Q: What does PBEsol give for HgSnBi [I4mm]?
A: The formation energy per atom is 0.03 eV/atom.